MACE-MPA-0 (machine-learned potential) predicts that BiLa4Mg4As3O2 (Amm2) has a heat of formation of -1.5 eV atom⁻¹.
PBEsol gives Fe4As3PSe4 (P-1) (P-1 configuration, 40% heteroatomic pairs) a heat of formation of -0.4 eV atom⁻¹.
revTPSS gives WZrGe (P4/nmm) a heat of formation of -0.5 eV atom⁻¹.
PBEsol gives TaMo2WO8 (P2/m) a heat of formation of -2.1 eV atom⁻¹.
PBEsol predicts that InRuLa3 (Fmmm) has a heat of formation of -0.3 eV atom⁻¹.
r²SCAN+rVV10 gives RuLi2Br6 (R-3) a heat of formation of -1.2 eV atom⁻¹.
rVV10 gives C16H8S3 (P212121) (remark: doubtful: the cell isn't fully relaxed) a heat of formation of 0.0 eV atom⁻¹.
LDA predicts that Bi4As3Se (Pm) has a heat of formation of 0.0 eV atom⁻¹.
MACE-MPA-0 (machine-learned potential) predicts that In2Ag2Au7 (Immm) has a heat of formation of -0.1 eV atom⁻¹.
PBEsol predicts that Co2MgAsP (Fmm2) (chemically ordered, Fmm2) has a heat of formation of -0.5 eV atom⁻¹.
HSE06 predicts that GeSe (Pmma) (remark: doubtful: it includes the strain energy of another functional's geometry) has a heat of formation of -0.2 eV atom⁻¹. When GeSe (Pnma) is measured, the formation enthalpy is -50.3 kJ/mol (298.15 K).
SCAN predicts that BaSrCa2Se8 (P422) (remark: doubtful: it includes the strain energy of another functional's geometry) has a heat of formation of -1.5 eV atom⁻¹.
vdW-DF-C09 gives RuCo2CuRh2Al6 (Pmm2) (remark: doubtful: it includes the strain energy of another functional's geometry) a heat of formation of -0.7 eV atom⁻¹.
vdW-DF2 gives Hg2SiS4 (I-42m) a heat of formation of -0.7 eV atom⁻¹.
r2SCAN gives Ni5Nb (C2/m) a heat of formation of -0.2 eV atom⁻¹.
r2SCAN gives Pt3Ta2 (Cmcm) a heat of formation of -0.7 eV atom⁻¹.